Simulation summary

Q: What does transition-state theory on ωB97M-V//r2SCAN+rVV10 give for the reaction O-H* + MoOF4 → O-MoOF3* + HF at a full inhibitor layer of (dimethylamino)trimethylsilane (bound by SiMe3(NMe2) + H* → SiC3H9* + C2H7N; 2.8 per nm²) on non-crystalline SiO2 with 4.1 surface OH groups per square nanometer (10 Pa gas pressure, 1.45 nm² cell) (remark: not checked against measurements; an unconfirmed saddle; one patch of a glass that a learned potential made; the slab has a lower form; with estimated vibrations)?
A: The log10(k/s⁻¹) from the adsorbed state at 400 °C is 0.7.